formula  symmetry  functional  atomic volume [A^3/atom]
SrRh2Ga2  Fddd  r²SCAN  20
Ir₃Se₂Te₄  #12  SevenNet-l3i5 (machine-learned potential)  23